Calculated properties

initially bare GaAs(110), after adsorbing 6.7 HBr per nm², removal of one surface atom as AsBr3(g), 1.35 nm² cell by HSE06//r2SCAN+rVV10 (remark: not checked against measurements; a rebuilt layer, which a real surface needn't reach; an upper bound) → E_rem, lowest value among the sites found, any ligands sourced from the surface 3.54 eV
AlN(0001) after 4.0 HCl per nm² adsorb on a surface having three Al–NH2 and one Al–NH3 per four top-layer Al atoms, removal of one surface atom as AlCl3(g), 1.00 nm² supercell by r2SCAN+rVV10 (remark: not checked against measurements; an upper bound; the polar slab has an unscreened field) → E_rem, lowest value among the sites found, any ligands sourced from the surface 7.52 eV
β-phase Si3N4(10-10) with 4.5 NH2 and 4.5 NH per nm² and 0.8 HF per nm² adsorbed on it, removal of one surface atom as NH3(g), 1.32 nm² supercell by rev-vdW-DF2//r2SCAN+rVV10 (remark: not checked against measurements; an upper bound) → E_rem, lowest value among the sites found, any ligands sourced from the surface 0.43 eV
initially bare tetragonal SrTiO3(001), SrO-ended, after adsorbing 7.4 HF per nm², removal of one surface atom as SrF2(g), 1.21 nm² cell by rev-vdW-DF2//r2SCAN+rVV10 (remark: not checked against measurements; a rebuilt layer, which a real surface needn't reach; an upper bound) → E_rem, lowest value among the sites found, any ligands sourced from the surface 4.10 eV
Si–Co–Si-terminated CoSi2(111) dosed from the pristine state to 0.9 adsorbed S per nm², removal of one surface atom as SiS(g), 1.10 nm² supercell by rev-vdW-DF2//r2SCAN+rVV10 (remark: not checked against measurements; an upper bound) → E_rem, lowest value among the sites found, any ligands sourced from the surface 3.89 eV
2.0 HBr nm⁻² on initially bare Si(111) with the (2×2) adatom–rest-atom reconstruction, removal of one surface atom as SiBr(g), 1.53 nm² supercell by HSE06//r2SCAN+rVV10 (remark: not checked against measurements; a rebuilt layer, which a real surface needn't reach; an upper bound) → E_rem, lowest value among the sites found, any ligands sourced from the surface 4.53 eV
rearranged form of bare C54-TiSi2(001), after adsorbing 11.5 N per nm², removal of one surface atom as Ti(g), 1.57 nm² cell by r2SCAN+rVV10 (remark: not checked against measurements; a rebuilt layer, which a real surface needn't reach; an upper bound) → E_rem, lowest value among the sites found, any ligands sourced from the surface 6.35 eV
Au(111) slab, initially bare, with Cl surface coverage of 13.7 atoms per square nanometre, removal of one surface atom as AuCl(g), 0.87 nm² supercell by RPBE//r2SCAN+rVV10 (remark: not checked against measurements; a rebuilt layer, which a real surface needn't reach; an upper bound) → E_rem, lowest value among the sites found, any ligands sourced from the surface 0.74 eV
initially bare Si0.5Ge0.5(100), with buckled dimers (p(2×2)), after adsorbing 1.6 O per nm², removal of one surface atom as SiO(g), 1.23 nm² cell by RPBE//r2SCAN+rVV10 (remark: not checked against measurements; a rebuilt layer, which a real surface needn't reach; an upper bound; one random arrangement of the alloy) → E_rem, lowest value among the sites found, any ligands sourced from the surface 2.86 eV
Rh(111) slab, initially bare, with F surface coverage of 12.1 atoms per square nanometre, removal of one surface atom as RhF3(g), 0.75 nm² supercell by r2SCAN+rVV10 (remark: not checked against measurements; a rebuilt layer, which a real surface needn't reach; an upper bound; r2SCAN+rVV10's magnetism here may be an artefact) → E_rem, lowest value among the sites found, any ligands sourced from the surface 3.39 eV
4H-SiC(11-20) + 14.9 HF/nm² (adsorbed on the bare surface), removal of one surface atom as SiF3(g), 1.07 nm² supercell by r2SCAN+rVV10 (remark: not checked against measurements; a rebuilt layer, which a real surface needn't reach; an upper bound) → E_rem, lowest value among the sites found, any ligands sourced from the surface 4.35 eV
7.5 HCl/nm² adsorbed on hydroxylated monoclinic ZrO2(001) with an initial bridging-OH coverage of 7.5 nm⁻², removal of one surface atom as ZrCl4(g), 1.07 nm² supercell by HSE06//r2SCAN+rVV10 (remark: not checked against measurements; a rebuilt layer, which a real surface needn't reach; an upper bound) → E_rem, lowest value among the sites found, any ligands sourced from the surface 1.60 eV
initially bare ZrN(100), after adsorbing 4.8 O per nm², removal of one surface atom as ZrO2(g), 0.84 nm² cell by rev-vdW-DF2//r2SCAN+rVV10 (remark: not checked against measurements; a rebuilt layer, which a real surface needn't reach; an upper bound) → E_rem, lowest value among the sites found, any ligands sourced from the surface 10.40 eV
rearranged form of amorphous Al2O3 with OH, after adsorbing 3.6 HF per nm², removal of one surface atom as H2O(g), 1.11 nm² cell by r2SCAN+rVV10 (remark: not checked against measurements; a rebuilt layer, which a real surface needn't reach; an upper bound; one patch of a glass that a learned potential made) → E_rem, lowest value among the sites found, any ligands sourced from the surface 1.32 eV
Ge(111), H-capped at every top Ge atom, with Cl in place of 7.2 H per nm², removal of one surface atom as GeCl2(g), 1.25 nm² supercell by rev-vdW-DF2//r2SCAN+rVV10 (remark: not checked against measurements; an upper bound) → E_rem, lowest value among the sites found, any ligands sourced from the surface 2.56 eV
Pd(111) slab, initially bare, with O surface coverage of 5.1 atoms per square nanometre, removal of one surface atom as Pd(g), 0.79 nm² supercell by r2SCAN+rVV10 (remark: not checked against measurements; a rebuilt layer, which a real surface needn't reach; an upper bound; its electronic state is in doubt; r2SCAN+rVV10's magnetism here may be an artefact) → E_rem, lowest value among the sites found, any ligands sourced from the surface 5.40 eV